Computed values

Compound, Space group, Case, Method, Remark, Substitutional energy [eV]
In3Al2P2As3, Cm, "Pb substituting for In (next to 1 As and 3 P), 1 in 9", PET-OMat-S+D3(BJ) (machine-learned potential), -, 1.33
barium zirconium titanium oxide Ba2ZrTiO6, Fm-3m, "chlorine atom occupying an oxygen lattice site (ClO), 1 of 24 replaced", DFT (r2SCAN), doubtful, 4.03
GaInSeTe, R3m, "iodine atom occupying a tellurium lattice site (ITe), 1 of 7 replaced", r2SCAN+D3(BJ)-ATM+SOC, doubtful: it includes the strain energy of another functional's geometry, 1.07
lithium silver zinc germanide Li4Ag2ZnGe, R3m, "aluminum atom occupying a germanium lattice site (AlGe), 1 of 4 replaced", PET-MAD-S 1.6 (machine-learned potential), -, 0.41
OSSn, P213, "nitrogen atom occupying an oxygen lattice site (NO), 1 of 16 replaced", DFT-PBE, -, 4.06
Y2CH2, P-3m1, "nitrogen atom occupying a carbon lattice site (NC), 1 of 6 replaced", SCAN, doubtful: it includes the strain energy of another functional's geometry, -3.09
Rb-Bi compound RbBi2, Fd-3m, "cesium atom occupying a rubidium lattice site (CsRb), 1 of 8 replaced", revPBE+D3(BJ), -, 0.00
CuAu-ordered CuInSe2, -, "lead atom occupying an indium lattice site (PbIn), 1 of 8 replaced", r2SCAN+rVV10, doubtful: it includes the strain energy of another functional's geometry, 1.25